{"compound": "diffusion of the pair of substitutional Ru and a vacancy on Ti sites along the (011) twin boundary in C54 TiSi2", "system": "with a the shortest axis and c the longest", "method": "DFT-r2SCAN", "remark": "not checked against measurements", "segregation energy from the same defect in bulk TiSi2 (negative if bound) [eV]": -0.39}